Calculated properties

We ran r²SCAN with HSE06 band edges on a Co(Mg) center in MgZn7O8 (space group #8) and found that its (2+/+) level relative to the valence band maximum is 0.38 eV.

When an Al(Ge) center in Na8GeAs4 (space group #227) is calculated with HSE06 (remark: further charges may be stable), the (+/0) level relative to the valence band maximum is 0.23 eV, the (+/0) level's depth below the conduction band minimum is 0.47 eV, the (0/-) level relative to the valence band maximum is 0.38 eV and the (0/-) level's depth below the conduction band minimum is 0.33 eV.